DFT results

PBEsol run on TaW, thin (010)-oriented layer, film thickness ~9 Å, {110}-oriented with respect to the parent cubic axes, Nb in place of the outermost Ta finished: electronic DOS in a window of about ±0.2 eV centered on the Fermi energy = 0.768 states/eV per atom
MACE-MPA-0+D3(BJ) (machine-learned potential) run on SiGe5N8 (Pm), carbon substituting for nitrogen (site 1 of 8), site fraction 1/16 finished: substitutional energy = 2.7 eV
PBEsol run on RuPd2NiGe2 (P-4m2), cadmium substituting for palladium, site fraction 1/8 finished: unit-cell parameter a = 3.689 Å, cell parameter along the c axis = 6.351 Å, mean dopant–neighbour distance over the 13 closest atoms = 2.949 Å, ΔV/V (per-atom volumes) = 2.074 %
LDA run on GaInAs2 (P3m1), zinc substituting for indium (site 1 of 2), site fraction 1/8 finished: unit-cell parameter a = 4.062 Å, cell parameter along the c axis = 13.52 Å, mean dopant–neighbour distance over the 4 closest atoms = 2.397 Å, ΔV/V (per-atom volumes) = -2.090 %
PBEsol run on TiTaSi4 (Amm2), neutral vacancy on the titanium sublattice, 30-atom cell, chemical potentials of the pure elements finished: E_f = 2.0 eV
PBEsol run on CuAgBr2 (R3m) finished: formation energy from the elements = -0.3 eV/atom
PBEsol run on tetragonal rutile VO2, neutral vacancy on the vanadium sublattice, 24-atom supercell finished: electronic DOS in a window of about ±0.4 eV centered on the Fermi energy = 0.329 states/eV per atom, spin polarization near EF = 52.21 %, net magnetic moment of the simulation cell (spin only) = 2.927 Bohr magnetons, largest atomic spin magnetic moment = 0.561 Bohr magnetons
WC run on fcc Pd (remark: doubtful) finished: electronic DOS in a window of about ±0.4 eV centered on the Fermi energy = 1.620 states/eV per atom
LDA run on AlNO4 (P21), (100) surface, 3.9 Å film finished: conduction band minimum below the vacuum level = 3.2 eV
LDA run on Mn3GaN (Pm-3m) finished: mean atomic volume = 10 Å^3/atom
Stillinger-Weber (force field) run on Zn3CdS2SeTe (Cm) finished: mean atomic volume = 24 Å^3/atom
PBEsol run on V2AsP (Amm2) finished: mean atomic volume = 14 Å^3/atom
PBE run on Co6Pd (C2/m), (100) surface, 12.6 Å film finished: total magnetic moment per atom = 1.6 μB/atom
PBE run on TaSTe (F-43m), (001) surface, 16.0 Å film finished: surface energy per unit area = 0.2 J/m²
PBE run on LaGeSn (I-4m2), (100) surface, 8.7 Å film finished: vacuum work function = 3.1 eV
r2SCAN+D3(BJ) run on Ta2W2Se7Te (P1) finished: electronic DOS in a window of about ±0.4 eV centered on the Fermi energy = 0.444 states/eV per atom
LDA run on Hg2GeO4 (Fddd), sheet, 2 layers finished: conduction band minimum below the vacuum level = 4.7 eV
r2SCAN+rVV10 run on CoCuSi2 (Pmc21), Ni substituting for Co, 1 in 8 finished: electronic DOS in a window of about ±0.4 eV centered on the Fermi energy = 0.289 states/eV per atom
PBE run on InGa4As5 (Cm), carbon substituting for arsenic (site 2 of 5), site fraction 1/15 finished: substitutional energy = 2.4 eV
PBEsol run on Pd2Au (Cmcm), (001) surface, 7.9 Å film finished: electronic DOS in a window of about ±0.2 eV centered on the Fermi energy = 1.317 states/eV per atom
PBEsol run on Sn2GeSiO8 (I-4) finished: unit-cell parameter a = 4.757 Å, cell parameter along the c axis = 10.70 Å
rigid-ion Morse (force field) run on theta-Al2O3(100) surface, 22.9-Å-thick slab finished: surface energy per unit area = 1.7 J/m² [measured: Al2O3 (phase not stated): mean surface energy = 0.905 J/m² (polycrystal)]
PBEsol run on Ag2Se(100) surface (Cmcm), 6.9-Å-thick slab finished: surface energy per unit area = 0.4 J/m²
PBEsol run on rutile RhO2(110) surface, 9.5-Å-thick slab finished: calculated band gap = 0.0 eV